Simulation summary

When GeBi$_{2}$Se$_{2}$Te$_{2}$ (I-4m2, no. 119) is calculated with PET-OMAD-S (machine-learned potential) (remark: without LO-TO splitting), the top optical phonon is 132 cm⁻¹.
When Mg$_{4}$PCl$_{5}$ (P-62m, no. 189) is calculated with optB88-vdW (remark: without LO-TO splitting), the top optical phonon is 378 cm⁻¹.